Calculated properties

Within DFT-LDA, Na2SbNbO6 (Fm-3m) is found to have an E_form of -2.31 eV/atom.